At the DD-PBE0 on HSE06 geometries level, a Mg vacancy defect in rock-salt MgO (charge +2, spin 2, about D4h symmetry, nucleus: Mg with 6 O at 2.06 to 2.11 Å, 4.74 Å from the atom with the most spin, mean of 2 alike) (remark: HSE06, which gave the structure, may spread the hole too far) shows an e²qQ/h for ²⁵Mg of -1.69 MHz and an atomic spin population (Voronoi partitioning) of 0.002 electrons.